Cu₃BiO₄ (copper bismuth oxide) [Pm3̄n], sulfur dopant on an oxygen site, on 1 of 16 sublattice sites by HISS → near-Fermi-level density of states (DOS, window half-width ≈ 0.4 eV) 0.304 states/eV per atom
Zr₈CN₂ [C2/m], (010) face, 11.5 Å slab by hybrid DFT (HSE06) → calculated energy band gap 0.00 eV
FeTeO3F [P21/c], (001) surface, 6.2 Å film by hybrid DFT (HSE06) (remark: not the ground state) → largest local spin magnetic moment μ_spin 3.980 Bohr magnetons
In₅NP₄ [R3m], (112̄0) face, 6.1 Å slab by hybrid DFT (HSE06) → ionization potential 5.63 eV
CoNiGe (cobalt nickel germanide) [P6̄2m] by DFT (r2SCAN) → a-axis lattice constant 6.579 angstrom, unit-cell edge length c 2.749 angstrom, volumetric mass density 9.200 g/cm^3, average distance from each atom to its closest neighbor 2.380 angstrom, separation of the closest pair of atoms 2.340 angstrom
BaPtGa₃ intermetallic [I4mm], (100) face, 13.4 Å slab by r2SCAN+D3(BJ)+SOC → electron work function 3.47 eV
ordered Hf₀.₈Ti₀.₂C [I4/m], (100) face, 14.4 Å slab by DFT (r2SCAN) (remark: doubtful) → near-Fermi-level density of states (DOS, window half-width ≈ 0.2 eV) 0.112 states/eV per atom
NbMoAs₂ (niobium molybdenum arsenide) [Pc] by r2SCAN+SOC → near-Fermi-level density of states (DOS, window half-width ≈ 0.4 eV) 0.493 states/eV per atom